Calculated properties

bare W(110) slab, tetrakis(ethylmethylamido)hafnium adsorbed on a full inhibitor layer of butanal (bound by butanal → C4H7O* + ½ H2; 4.0 per nm²), 1.48 nm² supercell
functional: transition-state theory on r2SCAN+rVV10
remark: not checked against measurements; with estimated vibrations
log10(k_des/s⁻¹) for molecular desorption at 150 °C: 12.9

amorphous Ta2O5 with 4.7 OH per nm², tricarbonyl(trimethylenemethane)ruthenium adsorbed on a full inhibitor layer of butanethiol (bound by BuSH + OH* → C4H9S* + H2O; 3.1 per nm²), 1.27 nm² cell
functional: transition-state theory on rev-vdW-DF2//r2SCAN+rVV10
remark: not checked against measurements; one patch of a glass that a learned potential made; the slab has a lower form; with estimated vibrations
log10(k_des/s⁻¹) for molecular desorption at 150 °C: 12.3

SiOCH model surface of methylated a-SiO2 (2.8 Si-CH3/nm², 1.4 OH/nm²), isopropoxodimethylaluminium adsorbed, 1.45 nm² supercell
functional: transition-state theory on rev-vdW-DF2//r2SCAN+rVV10
remark: not checked against measurements; one patch of a glass that a learned potential made; the slab may have a lower form
log10(k_des/s⁻¹) for molecular desorption at 150 °C: 11.6

amorphous Al2O3 with 7.2×10¹⁴ OH/cm², tricarbonyl(trimethylenemethane)ruthenium adsorbed on a full inhibitor layer of bis(dimethylamino)dimethylsilane (bound by SiMe2(NMe2)2 + H* → SiC4H12N* + C2H7N; 1.8 per nm²), 1.11 nm² supercell
functional: transition-state theory on HSE06-D3(BJ)//r2SCAN+rVV10
remark: not checked against measurements; one patch of a glass that a learned potential made; the slab has a lower form; with estimated vibrations
log10(k_des/s⁻¹) for molecular desorption at 150 °C: 12.1

bare Ru(0001) slab, (1-ethyl-1,4-cyclohexadiene)(ethylbenzene)ruthenium adsorbed on a full inhibitor layer of trimethoxy(propyl)silane (bound by Si(nPr)(OMe)3 → SiC6H15O3* + ½ H2; 1.9 per nm²), 1.57 nm² supercell
functional: transition-state theory on rev-vdW-DF2//r2SCAN+rVV10
remark: not checked against measurements; with estimated vibrations
log10(k_des/s⁻¹) for molecular desorption at 150 °C: 11.7

amorphous HfO2 with 6.7 OH per nm², MoO2Cl2 adsorbed on a full inhibitor layer of acetylacetone (enol) (bound by Hacac + OH* → C5H7O2* + H2O; 3.3 per nm²), 1.19 nm² cell
functional: transition-state theory on rev-vdW-DF2//r2SCAN+rVV10
remark: not checked against measurements; one patch of a glass that a learned potential made; with estimated vibrations
log10(k_des/s⁻¹) for molecular desorption at 250 °C: 12.4

bare Cu(111) slab, tetrakis(dimethylamido)hafnium adsorbed on a full inhibitor layer of benzotriazole (bound by benzotriazole → C6H4N3* + ½ H2; 4.7 per nm²), less one molecule per cell,, 1.48 nm² supercell
functional: transition-state theory on r2SCAN+rVV10
remark: not checked against measurements; with estimated vibrations
log10(k_des/s⁻¹) for molecular desorption at 150 °C: 12.6

amorphous Si3N4 film surface with NH2 and NH site densities of 4.3 and 4.3 nm⁻², respectively, tricarbonyl(trimethylenemethane)ruthenium adsorbed on a full inhibitor layer of benzenethiol (bound by PhSH + NH2* → C6H5S* + NH3; 3.4 per nm²), less one molecule per cell,, 1.16 nm² supercell
functional: transition-state theory on r2SCAN+rVV10
remark: not checked against measurements; one patch of a glass that a learned potential made; the slab has a lower form; with estimated vibrations
log10(k_des/s⁻¹) for molecular desorption at 150 °C: 12.6